Within MS1, AlFeMn2Nb2 (Cmcm, #63) (remark: doubtful: it includes the strain energy of another functional's geometry) is found to have a mixing energy relative to Nb2Mn3Al and Nb2Fe3Al in the P63/mmc structure of -25.44 meV/atom.